DFT results

When hafnium replacing yttrium (3-fold site) in orthorhombic Ga1 Ir2 Y5 [Fmmm] (1 in 20) is calculated with vdW-DF, the density of states within about 0.4 eV of the Fermi level is 0.950 states/eV per atom.
When a neutral vacancy on the arsenic sublattice in tetragonal As2 Ni4 Sc1 [P4₂/mnm] (28-atom cell) is calculated with HSE06, the density of states within about 0.4 eV of the Fermi level is 0.489 states/eV per atom.
We ran HSE06 on cobalt replacing palladium (next to 2 Al, 7 Pd and 4 Sc) in orthorhombic Al1 Pd5 Sc2 [Pbam] (1 in 20) and found that its density of states within about 0.4 eV of the Fermi level is 0.388 states/eV per atom.
When bromine replacing tellurium in tetragonal Pd5 Sc1 Te1 [P4/mmm] (1 in 4) is calculated with PBEsol, the density of states within about 0.4 eV of the Fermi level is 0.394 states/eV per atom.